Task: estimate the r2SCAN+rVV10 result for monoclinic Bi1 Pa1 S4 (P2/m).
Answer: electrons per atom (filled shells, Bi 6s) 2.0, band centre from the valence band top (filled shells, Bi 6s) -9.33 eV, electrons per atom (filled shells, Bi 6p) 2.1, electrons per atom (filled shells, Pa 6d) 2.7, electrons per atom (filled shells, Pa 5f) 1.7 and band centre from the valence band top (filled shells, Pa 5f) -1.09 eV

Task: estimate the r2SCAN+rVV10 result for tetragonal Br6 In1 Tl3 (P42/m).
Answer: electrons per atom (filled shells, Br 4p) 5.3 and band centre from the valence band top (filled shells, Br 4p) -1.44 eV

Task: estimate the r²SCAN result for Sr2Pd3Ga9 (C2/c).
Answer: electrons per atom (filled shells, Pd 4d) 9.2, band centre from the Fermi level (filled shells, Pd 4d) -3.82 eV, electrons per atom (filled shells, Ga 4s) 1.2, band centre from the Fermi level (filled shells, Ga 4s) -6.28 eV, electrons per atom (filled shells, Ga 4p) 2.1 and band centre from the Fermi level (filled shells, Ga 4p) -3.46 eV

Q: What does r²SCAN give for Cu2O(AsO4) (Pc)?
A: The electrons per atom (filled shells, Cu 3d) is 9.1, the band centre from the valence band top (filled shells, Cu 3d) is -2.81 eV, the electrons per atom (filled shells, As 4s) is 0.5, the band centre from the valence band top (filled shells, As 4s) is -9.78 eV, the electrons per atom (filled shells, As 4p) is 1.2 and the band centre from the valence band top (filled shells, As 4p) is -5.90 eV.

Task: estimate the r²SCAN result for CuAu12Al6 (R-3).
Answer: electrons per atom (filled shells, Cu 3d) 9.8, band centre from the Fermi level (filled shells, Cu 3d) -2.43 eV, electrons per atom (filled shells, Au 5d) 9.7, band centre from the Fermi level (filled shells, Au 5d) -5.17 eV, electrons per atom (filled shells, Al 3p) 2.3 and band centre from the Fermi level (filled shells, Al 3p) -4.62 eV

Task: estimate the r2SCAN+rVV10 result for C13H14ClN3O3 (P-1).
Answer: electrons per atom (filled shells, C 2p) 2.7, band centre from the valence band top (filled shells, C 2p) -4.98 eV, electrons per atom (filled shells, H 1s) 0.6, band centre from the valence band top (filled shells, H 1s) -6.24 eV, electrons per atom (filled shells, O 2p) 4.9 and band centre from the valence band top (filled shells, O 2p) -3.59 eV

Q: What does r²SCAN give for Bi6ZnO8(SO4)2 (C2)?
A: The electrons per atom (filled shells, Bi 6s) is 1.8, the band centre from the valence band top (filled shells, Bi 6s) is -7.95 eV, the electrons per atom (filled shells, Bi 6p) is 1.3, the band centre from the valence band top (filled shells, Bi 6p) is -3.23 eV, the electrons per atom (filled shells, Zn 3d) is 9.9 and the band centre from the valence band top (filled shells, Zn 3d) is -4.36 eV.

Q: What does r2SCAN+rVV10 give for triclinic Cl3 F2 Sb1 Tl2 (P-1)?
A: The electrons per atom (filled shells, Sb 5p) is 1.4, the band centre from the valence band top (filled shells, Sb 5p) is -4.59 eV, the electrons per atom (filled shells, Cl 3p) is 5.4, the band centre from the valence band top (filled shells, Cl 3p) is -2.37 eV, the electrons per atom (filled shells, F 2p) is 5.6 and the band centre from the valence band top (filled shells, F 2p) is -4.71 eV.

Q: What does r²SCAN give for orthorhombic Ag1 Pd4 W1 (Pmmm)?
A: The electrons per atom (filled shells, W 5d) is 4.7, the band centre from the Fermi level (filled shells, W 5d) is -3.09 eV, the electrons per atom (filled shells, Pd 4d) is 9.3, the band centre from the Fermi level (filled shells, Pd 4d) is -3.07 eV, the electrons per atom (filled shells, Ag 4d) is 9.8 and the band centre from the Fermi level (filled shells, Ag 4d) is -4.50 eV.

Task: estimate the r²SCAN result for MgTi5S10 (P-1).
Answer: electrons per atom (filled shells, Ti 3d) 2.7, band centre from the Fermi level (filled shells, Ti 3d) -3.60 eV, electrons per atom (filled shells, S 3p) 4.7 and band centre from the Fermi level (filled shells, S 3p) -3.70 eV

Q: What does r²SCAN give for monoclinic Ag3 Ga11 (Cm)?
A: The electrons per atom (filled shells, Ag 4d) is 9.7, the band centre from the Fermi level (filled shells, Ag 4d) is -5.42 eV, the electrons per atom (filled shells, Ga 4s) is 1.2, the band centre from the Fermi level (filled shells, Ga 4s) is -6.06 eV, the electrons per atom (filled shells, Ga 4p) is 2.0 and the band centre from the Fermi level (filled shells, Ga 4p) is -3.83 eV.

Task: estimate the r2SCAN+rVV10 result for rhombohedral Bi5 Cl12 Ga3 (R-3c).
Answer: electrons per atom (filled shells, Ga 4p) 1.5, electrons per atom (filled shells, Cl 3p) 5.4 and band centre from the valence band top (filled shells, Cl 3p) -2.43 eV

Q: What does r²SCAN give for La6Ir3As (P21/m)?
A: The electrons per atom (filled shells, La 5d) is 2.1, the band centre from the Fermi level (filled shells, La 5d) is -2.36 eV, the electrons per atom (filled shells, La 4f) is 0.2, the band centre from the Fermi level (filled shells, La 4f) is -2.25 eV, the electrons per atom (filled shells, Ir 5d) is 8.0 and the band centre from the Fermi level (filled shells, Ir 5d) is -2.71 eV.

Q: What does r2SCAN+U give for tetragonal F7 Fr3 Mo1 (P4/mbm)?
A: The electrons per atom (filled shells, Mo 4d) is 3.4, the band centre from the valence band top (filled shells, Mo 4d) is -3.81 eV, the electrons per atom (filled shells, F 2p) is 5.7 and the band centre from the valence band top (filled shells, F 2p) is -3.70 eV.

Task: estimate the r²SCAN result for orthorhombic B6 Ta2 Ti3 (Cmmm).
Answer: electrons per atom (filled shells, Ti 3d) 2.8, band centre from the Fermi level (filled shells, Ti 3d) -2.24 eV, electrons per atom (filled shells, Ta 5d) 3.9, band centre from the Fermi level (filled shells, Ta 5d) -2.89 eV, electrons per atom (filled shells, B 2p) 2.6 and band centre from the Fermi level (filled shells, B 2p) -4.31 eV

Q: What does r²SCAN give for cubic Al3 Ru1 Y1 (Pm-3m)?
A: The electrons per atom (filled shells, Y 4d) is 2.4, the band centre from the Fermi level (filled shells, Y 4d) is -2.46 eV, the electrons per atom (filled shells, Ru 4d) is 7.5, the band centre from the Fermi level (filled shells, Ru 4d) is -2.29 eV, the electrons per atom (filled shells, Al 3p) is 2.1 and the band centre from the Fermi level (filled shells, Al 3p) is -3.07 eV.